Calculations on a previously adsorbate-free noncrystalline InGaZnO4 surface carrying 3.4 hydrogen adatoms per square nanometer (simulation cell with a 1.16 nm² cross-section parallel to the surface) with HSE06//r2SCAN+rVV10 (remark: a rebuilt layer, which a real surface needn't reach; one patch of a glass that a learned potential made) yield a surface-modification-induced change in vacuum level relative to the electrostatic potential at the slab center of -0.81 eV.
Calculations on initially bare AlN(10-10), after replacing 1.1 N per nm² by 3 Cl each (simulation cell with a 0.93 nm² cross-section parallel to the surface) with HSE06//r2SCAN+rVV10 yield a surface-modification-induced change in vacuum level relative to the electrostatic potential at the slab center of 1.47 eV.
With r2SCAN+rVV10, we obtain for initially bare Si(100), with buckled dimers (p(2×2)), after adsorbing 10.2 Br per nm² (1.18 nm² cell) (remark: a rebuilt layer, which a real surface needn't reach; this method missed its lab check on level shifts) a surface-modification-induced change in vacuum level relative to the electrostatic potential at the slab center of 0.53 eV.
With rev-vdW-DF2//r2SCAN+rVV10, we obtain for an initially adsorbate-free β-Ga2O3(010) surface in a rearranged configuration, with O atoms replaced at an areal density of 10.2 nm⁻², each by 2 F (simulation cell with a 1.37 nm² cross-section parallel to the surface) (remark: a rebuilt layer, which a real surface needn't reach) a surface-modification-induced change in vacuum level relative to the electrostatic potential at the slab center of 0.81 eV.
Calculations on initially bare bixbyite In2O3(111), after adsorbing 13.5 H per nm² (1.78 nm² cell) with RPBE//r2SCAN+rVV10 (remark: a rebuilt layer, which a real surface needn't reach; electrons probably enter the slab's conduction band, so it's sensitive to the cell and method) yield a surface-modification-induced change in vacuum level relative to the electrostatic potential at the slab center of -0.54 eV.
Calculations on initially bare wurtzite ZnO(10-10), after adsorbing 6.0 HCl per nm² (1.34 nm² cell) with HSE06//r2SCAN+rVV10 yield a surface-modification-induced change in vacuum level relative to the electrostatic potential at the slab center of 1.55 eV.
With RPBE//r2SCAN+rVV10, we obtain for single-layer MoS2 with 5.7 adsorbed H atoms per nm² (simulation cell with a 1.40 nm² cross-section parallel to the surface) (remark: this coverage is unstable against its neighbours, or a lower structure was missed) a surface-modification-induced change in vacuum level relative to the electrostatic potential at the slab center of -0.36 eV.
With RPBE//r2SCAN+rVV10, we obtain for initially bare α-Al2O3(0001), after adsorbing 0.7 HF per nm² (1.37 nm² cell) a surface-modification-induced change in vacuum level relative to the electrostatic potential at the slab center of 0.59 eV.
With HSE06//r2SCAN+rVV10, we obtain for initially bare m-ZrO2(-111) after adsorption of 3.0 HF/nm² (simulation cell with a 1.33 nm² cross-section parallel to the surface) (remark: a rebuilt layer, which a real surface needn't reach) a surface-modification-induced change in vacuum level relative to the electrostatic potential at the slab center of -0.33 eV.
Calculations on Si0.5Ge0.5(100)-(2×1), with one H on each dimer atom, after replacing 3.3 H per nm² by Cl (simulation cell with a 1.23 nm² cross-section parallel to the surface) with rev-vdW-DF2//r2SCAN+rVV10 (remark: one random arrangement of the alloy; r2SCAN+rVV10 missed its lab check on level shifts) yield a surface-modification-induced change in vacuum level relative to the electrostatic potential at the slab center of 0.62 eV.
With RPBE//r2SCAN+rVV10, we obtain for germanium (100) surface, initially bare with p(2×2) buckled dimers, with 1.6 × 10¹⁴ O atoms/cm² adsorbed (simulation cell with a 1.28 nm² cross-section parallel to the surface) (remark: a rebuilt layer, which a real surface needn't reach; r2SCAN+rVV10 missed its lab check on level shifts) a surface-modification-induced change in vacuum level relative to the electrostatic potential at the slab center of 0.21 eV.
Calculations on amorphous HfO2 with 5.0 Br per nm² put in place of OH, relative to a starting surface with 6.7 OH per nm² (simulation cell with a 1.20 nm² cross-section parallel to the surface) with r2SCAN+rVV10 (remark: a rebuilt layer, which a real surface needn't reach; one patch of a glass that a learned potential made) yield a surface-modification-induced change in vacuum level relative to the electrostatic potential at the slab center of 1.98 eV.